DFT results

Hf1 N1 in Fm-3m, shear plane (111), shear direction [11-2], remaining stresses zero by r2SCAN meta-GGA (remark: past the first instability in r2SCAN) => shortest Hf-N distance (among the unstrained crystal's neighbours, at the highest stress) 2.04 Å, longest Hf-N distance (among the unstrained crystal's neighbours, at the highest stress) 2.66 Å